{"compound": "niobium(II) sulfide", "space_group": "P3m1", "method": "TM", "near-Fermi-level density of states (DOS, window half-width ≈ 0.4 eV) [states/eV per atom]": 0.616}
{"compound": "SnZnGe₂O₆", "space_group": "R3", "system": "neutral vacant Sn site (VSn), 40-atom supercell", "method": "PBEsol", "near-Fermi-level density of states (DOS, window half-width ≈ 0.4 eV) [states/eV per atom]": 0.043}
{"compound": "Sc₅Si₃", "space_group": "P6₃/mcm", "system": "substitutional Ge impurity at the Sc site (GeSc) (8-fold site), 1 of 20 replaced", "method": "r2SCAN+SOC", "near-Fermi-level density of states (DOS, window half-width ≈ 0.4 eV) [states/eV per atom]": 0.601}
{"compound": "TaNbW₂C₃", "space_group": "R3m", "system": "neutral vacant W site (VW) (3-fold site), 28-atom supercell", "method": "HSE12s", "near-Fermi-level density of states (DOS, window half-width ≈ 0.4 eV) [states/eV per atom]": 0.302}
{"compound": "Au₁₂Cu₃Zn", "space_group": "P4/mmm", "method": "optPBE-vdW", "near-Fermi-level density of states (DOS, window half-width ≈ 0.4 eV) [states/eV per atom]": 0.294}
{"compound": "TaMoRuCo₂Rh₃", "space_group": "Pm", "method": "SOGGA", "near-Fermi-level density of states (DOS, window half-width ≈ 0.4 eV) [states/eV per atom]": 0.806, "TaMoRuCo₅–TaMoRuRh₅ mixing energy (Amm2 endmembers as reference) [meV/atom]": 31.24}
{"compound": "Mg3Ru3Ga2B", "space_group": "P31m", "system": "Pb substituting for Mg, 1 in 9", "method": "HISS", "near-Fermi-level density of states (DOS, window half-width ≈ 0.4 eV) [states/eV per atom]": 0.179}
{"compound": "Zr₆RuBi₂", "space_group": "P31m", "system": "neutral Zr-on-Bi antisite defect (ZrBi), 27-atom supercell", "method": "r2SCAN+SOC", "near-Fermi-level density of states (DOS, window half-width ≈ 0.4 eV) [states/eV per atom]": 0.927}
{"compound": "Y₆AuAg₅", "space_group": "P2/m", "method": "r2SCAN", "near-Fermi-level density of states (DOS, window half-width ≈ 0.4 eV) [states/eV per atom]": 0.657}
{"compound": "SrPdRhGe2", "space_group": "P4/nmm", "system": "neutral Ge-on-Rh antisite, 30-atom cell", "method": "HSE06", "near-Fermi-level density of states (DOS, window half-width ≈ 0.4 eV) [states/eV per atom]": 0.354}
{"compound": "Ir₂Rh₇", "space_group": "P-31m", "system": "substitutional Ni impurity at the Ir site (NiIr), 1 of 6 replaced", "method": "HSEsol", "near-Fermi-level density of states (DOS, window half-width ≈ 0.4 eV) [states/eV per atom]": 0.947}
{"compound": "LaIr₄B₄", "space_group": "P4₂/n", "system": "neutral vacant B site (VB), 36-atom supercell", "method": "r2SCAN+SOC", "near-Fermi-level density of states (DOS, window half-width ≈ 0.4 eV) [states/eV per atom]": 0.353}
{"compound": "Sc9ZrIn2", "space_group": "P4/mmm", "method": "PBEsol+SOC", "near-Fermi-level density of states (DOS, window half-width ≈ 0.4 eV) [states/eV per atom]": 1.347}
{"compound": "Fe₂NiTe₂", "system": "substitutional Ga impurity at the Fe site (GaFe) in a sheet, 1 of 8 replaced", "method": "HSE06", "near-Fermi-level density of states (DOS, window half-width ≈ 0.4 eV) [states/eV per atom]": 0.213, "spin polarization near the Fermi level [%]": 17.57, "maximum local spin moment [μB]": 3.245}
{"compound": "Sc₂Ir₅B₂Si", "space_group": "P4/mbm", "system": "neutral Sc-on-Ir antisite defect (ScIr) (4-fold site), 40-atom supercell", "method": "HSE06", "near-Fermi-level density of states (DOS, window half-width ≈ 0.4 eV) [states/eV per atom]": 0.187}
{"compound": "ordered Hf₀.₅Ti₀.₅Ge₂", "space_group": "C2/m", "system": "substitutional Zr impurity at the Ti site (ZrTi), 1 of 6 replaced", "method": "rev-vdW-DF2", "near-Fermi-level density of states (DOS, window half-width ≈ 0.4 eV) [states/eV per atom]": 0.585}
{"compound": "Ag₂V₃S₆Se", "space_group": "P31m", "method": "r2SCAN", "near-Fermi-level density of states (DOS, window half-width ≈ 0.4 eV) [states/eV per atom]": 0.463}
{"compound": "BaCu2Si", "space_group": "C2/m", "method": "HISS", "near-Fermi-level density of states (DOS, window half-width ≈ 0.4 eV) [states/eV per atom]": 0.287}
{"compound": "PdNiCuIn2", "space_group": "P3m1", "system": "neutral Ni vacancy, 30-atom cell", "method": "PBEsol", "near-Fermi-level density of states (DOS, window half-width ≈ 0.4 eV) [states/eV per atom]": 0.485}
{"compound": "Zr₂VGe₆", "space_group": "C222", "method": "r2SCAN", "near-Fermi-level density of states (DOS, window half-width ≈ 0.4 eV) [states/eV per atom]": 0.386}
{"compound": "1T-NbSe2", "space_group": "P-3m1", "system": "Ni substituting for Nb, 25% Ni", "method": "r2SCAN+rVV10", "near-Fermi-level density of states (DOS, window half-width ≈ 0.4 eV) [states/eV per atom]": 0.564}
{"compound": "ordered Ta₀.₅Nb₀.₅WSe₄", "space_group": "P3m1", "method": "r2SCAN+rVV10", "near-Fermi-level density of states (DOS, window half-width ≈ 0.4 eV) [states/eV per atom]": 0.360}
{"compound": "half-Heusler MgNiSb", "space_group": "F-43m", "system": "substitutional Cd impurity at the Mg site (CdMg), doped with 12.5% cadmium", "method": "r2SCAN", "near-Fermi-level density of states (DOS, window half-width ≈ 0.4 eV) [states/eV per atom]": 0.459}
{"compound": "Ti₅TaAl₆", "space_group": "Cmmm", "system": "neutral vacant Ti site (VTi) (next to 8 Al, 1 Ta and 3 Ti), 36-atom supercell", "method": "r2SCAN+SOC", "near-Fermi-level density of states (DOS, window half-width ≈ 0.4 eV) [states/eV per atom]": 0.743}
{"compound": "Ba₂Pt₈As", "space_group": "Cm", "method": "mBEEF", "near-Fermi-level density of states (DOS, window half-width ≈ 0.4 eV) [states/eV per atom]": 0.494}
{"compound": "PtCu₅Zn₆", "space_group": "Immm", "method": "PBEsol", "near-Fermi-level density of states (DOS, window half-width ≈ 0.4 eV) [states/eV per atom]": 0.276}
{"compound": "Cd₃SnS₂Se₂", "space_group": "Pmm2", "method": "HSE06", "near-Fermi-level density of states (DOS, window half-width ≈ 0.4 eV) [states/eV per atom]": 0.087}
{"compound": "ScTaFe₄", "space_group": "F-43m", "system": "neutral N at an interstitial site (Nᵢ), 24-atom supercell", "method": "PBEsol", "near-Fermi-level density of states (DOS, window half-width ≈ 0.4 eV) [states/eV per atom]": 0.991, "spin polarization near the Fermi level [%]": -10.72, "total spin magnetic moment of the cell [μB]": 20.58, "maximum local spin moment [μB]": 1.734}
{"compound": "La₅Ge₂Sb", "space_group": "Fmmm", "system": "neutral Ge self-interstitial (Geᵢ), 32-atom supercell", "method": "LDA", "near-Fermi-level density of states (DOS, window half-width ≈ 0.4 eV) [states/eV per atom]": 0.955}
{"compound": "Sc₆MnGa₅", "space_group": "Immm", "system": "substitutional Lu impurity at the Sc site (LuSc) (next to 6 Ga, 2 Mn and 6 Sc), 1 of 12 replaced", "method": "r2SCAN+SOC", "near-Fermi-level density of states (DOS, window half-width ≈ 0.4 eV) [states/eV per atom]": 0.369}
{"compound": "TiCo₂Pt", "space_group": "P4/mmm", "method": "PBEsol", "near-Fermi-level density of states (DOS, window half-width ≈ 0.4 eV) [states/eV per atom]": 1.002, "GH [GPa]": 149.4, "Hill-averaged Young's modulus [GPa]": 374.5, "C11 [GPa]": 401.8, "C12 [GPa]": 177.4, "C13 [GPa]": 183.5}
{"compound": "Ti₄Zr₂C₅", "space_group": "C2/m", "system": "substitutional Nb impurity at the Zr site (NbZr), 1 of 6 replaced", "method": "r2SCAN+D3(BJ)", "near-Fermi-level density of states (DOS, window half-width ≈ 0.4 eV) [states/eV per atom]": 0.448}